DFT results

CaNi4Al8 in I4/mmm | PBE | volume: 14.5 Å³/atom